Computed values

HSE06 predicts that interstitial H near the interface of SiO2 on relaxed Si0.25Ge0.75(001) (0.6 Å into the Si0.25Ge0.75 from interface 2, bonded to 2 Si at charge +1, bonded to 1 Si at charge -1) (remark: one site in one model; its rebonding leaves an atom further out short of a bond; this method missed its lab check) has a (+1/-1) charge transition level above the VBM of Si0.25Ge0.75 of 0.26 eV, a (+1/-1) charge transition level below the CBM of Si0.25Ge0.75 of 0.58 eV, a defect level (+1/-1) above EV of a-SiO2 of 4.64 eV and an energy from the +1/-1 transition level up to the amorphous SiO2 CBM of 2.84 eV.